Computed values

Crystal & System & Method & In-O distance at the transition state (a bond that the reaction forms) [Å] & C-O distance at the transition state (a bond that the reaction forms) [Å] & In-C distance at the transition state (a bond that the reaction breaks) [Å] & Lower bound on the transition state's imaginary frequency [cm-1] \\
\hline
α-cristobalite SiO2(101) with 4.9 single silanols per nm² & reaction O-InMe2* + O3 → O-InMe(OOOMe)* (oxidant's insertion; following O-H* + InMe3 → O-InMe2* + CH4; the grafted In is bonded to one O and one OH of the surface), 1.63 nm² cell & r2SCAN+rVV10 & 2.19 & 2.57 & 2.76 & 107 \\